Calculated properties

When Si: silicon with 2 Pt and 2 H added, structure eb4012 is calculated with PBEsol, the energy change from the start is 0.05 eV.
When HfO2: monoclinic HfO2 with 1 N and 1 H added, structure a4138f is calculated with PBEsol, the energy change from the start is -0.20 eV.